Crystal	System	Method	Wiberg bond index of the Ge–Si bond to the leaving group	Central Ge atomic charge (IAO) [e]	Charge of the departing Si atom in the intrinsic atomic orbital basis [e]
first transition state in the aqueous oxidation of the Ge-Si bond of GeH(SiH3)2-SiH3 (a cluster model of SiGe) by H2O2 with F⁻	3 further explicit waters, etchant at 1 mol/L, its parts already together, multistep oxidation; at this point: Si-F forms	ωB97M-V/SMD//B3LYP-D4	0.87	-0.19	0.59
first intermediate in the cleavage of the Ge–Si bond of the SiGe cluster model Ge(SiH3)(OH)2-SiH3 by OH⁻ in water	no further explicit waters, etchant at 1 mol/L, associative path; at this point: adduct	ωB97M-V/SMD//B3LYP-D4	0.92	0.90	0.36